Task: estimate the SevenNet-0 (machine-learned potential) result for Mn5Al2 (space group #166).
Answer: formation energy -0.13 eV per atom

Task: estimate the BEEF-vdW result for bismuth dioxide (BiO2) (space group #15).
Answer: elastic Debye temperature 246.5 K

Experimentally, Mn3Ga (tetragonal DO22, I4/mmm) at ambient pressure has a band gap of 0 eV (a metal, no gap).
Task: estimate the rMGGAC result for Mn3Ga (space group #194) (P = 6 GPa) (remark: not the ground state).
Answer: calculated band gap 0.00 eV

Task: estimate the r2SCAN meta-GGA result for Y2GaAlN4 (space group #12) ([010] axis strained uniaxially by +0.5%) (remark: doubtful).
Answer: mean electron effective mass 0.39 electron masses

Q: What does MACE-MPA-0 (machine-learned potential) give for Na2YSbO4 (space group #10)?
A: The volume is 14.5 Å³ per atom.

Q: What does DD-RSH-CAM give for Sr3ZrTi2O9 (space group #164) (with the lattice vectors of Ba3ZrTi2O9)?
A: The calculated smallest direct gap is 4.822 eV.

Q: What does MACE-MPA-0+D3(BJ) (machine-learned potential) give for In2SnS (space group #122)?
A: The volume is 30.4 Å³ per atom.

Task: estimate the HSE06+D3(BJ) result for C26H10N4 (space group #2).
Answer: calculated smallest direct gap 1.030 eV

Q: What does MS0 give for Ba2MgAs2 (space group Ibam)?
A: The hole mass (harmonic mean over directions) is 0.414 m_e.

Q: What does GGA-PBEsol give for Sc2FeIr2CoAl2 (space group #115)?
A: The density of states within about 0.2 eV of the Fermi level is 0.775 states/eV per atom, the spin polarisation near the Fermi level is -56.03 % and the largest spin moment on one atom is 0.634 μB.

Q: What does r2SCAN meta-GGA give for La3CoGa5 (space group #189)?
A: The volume is 21.9 Å³ per atom.

Task: estimate the DFT-LDA result for Ti4P5 (space group #87) (remark: doubtful: it includes the strain energy of another functional's geometry).
Answer: formation energy -0.97 eV per atom

Task: estimate the RS-DDH result for BeGa2Te4 (space group #82) ((001)-plane biaxial strain: +2%, cell clamped out of plane).
Answer: calculated band gap 1.62 eV

Task: estimate the PET-OMAD-S (machine-learned potential) result for InGaP2 (space group #156).
Answer: volume 22.8 Å³ per atom

Task: estimate the AM05 result for Zr4NiGa (space group #124) (P = 6 GPa).
Answer: density of states within about 0.4 eV of the Fermi level 1.148 states/eV per atom

Q: What does r2SCAN meta-GGA give for Pb2KCuS2F2 (space group #115)?
A: The volume is 20.2 Å³ per atom.